| compound | space group | system | theory | remark | phonon thermal conductivity at 300 K with the defect's mass mismatch but unchanged force constants [W/mK] | lattice thermal conductivity κL at 300 K including only the force-constant perturbation of the defect [W/mK] |
|---|---|---|---|---|---|---|
| 4H-SiC | P63mc, No. 186 | substitutional Cr impurity at the Si site, polytype 4H, site Si(h), charge state 0, 2 unpaired e⁻, defect conc. 1E20/cm³, avg. over directions | PBEsol (partly with r²SCAN force constants) + T-matrix and Boltzmann transport | the same calculation in r2SCAN missed its lab check; leaves out scattering by the defect's spin or reorientation; from a small supercell, whose images affect the defect strongly | 296 | 316 |